Computed values

Within DFT-PBE, WMo3N2 (Imm2) is found to have a D(E) averaged from about 0.2 eV below to about 0.2 eV above EF of 0.558 states/eV per atom.
Within DFT-PBE, HfGeTi2O8 (Pmm2) is found to have a calculated band-gap energy of 2.17 eV.
HgZnS2 (P3m1) was studied in DFT (LDA) (remark: without LO-TO splitting), where its maximum zone-center phonon frequency (no LO-TO splitting) equals 360 cm⁻¹.
Pb2ZrSnO6 (P4/mmm) was studied in DFT-PBE, where its lowest optical phonon frequency at Γ (imaginary shown as negative) equals -103.2 cm⁻¹.
Within DFT-PBE, Fe3Ni2 (I4/mmm) (remark: doubtful: it includes the strain energy of another functional's geometry) is found to have a formation energy from the elements of 0.06 eV per atom.
Within SevenNet-0 (machine-learned potential), KVOTe (Pmm2) (remark: doubtful: it relaxed to a cell whose proportions differ from the given one's by over 8%) is found to have an arithmetic mean of the Voigt and Reuss shear moduli of 6.75 GPa, a modulus of elasticity (Hill average) of 18.76 GPa, an isotropic Poisson ratio (VRH) of 0.389, a polycrystalline longitudinal sound velocity of 3.269 km s⁻¹, a speed of sound (shear waves, polycrystal) of 1.394 km s⁻¹ and an elastic Debye temperature θD of 154.7 K.
When TiN (Fm-3m) is measured, the C44 is 163 GPa (cubic), the Poisson's ratio is 0.25, the longitudinal speed of sound is 9.4 km/s (Brillouin scattering), the transverse speed of sound is 5.72 km/s (Brillouin scattering) and the Debye temperature is 636 K (rock-salt (B1)). Within WC, delta-TiN is found to have a stiffness matrix element C44 of 170.6 GPa, an isotropic Poisson ratio (VRH) of 0.229, a polycrystalline longitudinal sound velocity of 10.18 km s⁻¹, a speed of sound (shear waves, polycrystal) of 6.034 km s⁻¹ and an elastic Debye temperature θD of 943.1 K.
In experiments on SrCoO3 (Pm-3m), the density is 5.605 g/cm³ (perovskite, from unit-cell volume) and a = 3.855 Å (cubic perovskite). Within DFT-PBEsol, cubic perovskite SrCoO3 (Pm-3m) is found to have a crystallographic density Dx of 6.007 g/cm^3, an average nearest-neighbor distance ⟨dNN⟩ of 2.044 Å, a length of lattice vector a of 3.775 Å and an average of the 12 shortest interatomic distances from the Sr site of 2.669 Å.
Within r2SCAN+rVV10, Sn4ZnS5 (I4/mmm) (under 1.5 GPa pressure) is found to have a length of lattice vector a of 4.011 Å, a c of 28.66 Å, a crystallographic density Dx of 5.046 g/cm^3, an average nearest-neighbor distance ⟨dNN⟩ of 2.505 Å, a d_min(Zn–first shell) of 2.286 Å and a longest Zn–neighbour distance in the first coordination sphere of 2.286 Å.
Within DFT-PBE, SiTeO4 (Cmmm) (remark: without LO-TO splitting) is found to have a maximum zone-center phonon frequency (no LO-TO splitting) of 730 cm⁻¹.
Within DFT (LDA), a two-dimensional crystal of SnSb2Te4 (+0.75% equibiaxial in-plane strain) is found to have an orientationally averaged effective hole mass (harmonic average) of 0.351 m0, a strain energy of 0.594 meV atom⁻¹ and an average in-plane stress σ2D (+ tensile, − compressive) of 0.807 N/m.
Within DFT-r2SCAN, Ni6CuAl (P4/mmm) is found to have a D(E) averaged from about 0.2 eV below to about 0.2 eV above EF of 0.821 states/eV per atom, a spin polarization P close to the Fermi level of -54.49 % and a maximum local spin moment of 0.574 μB.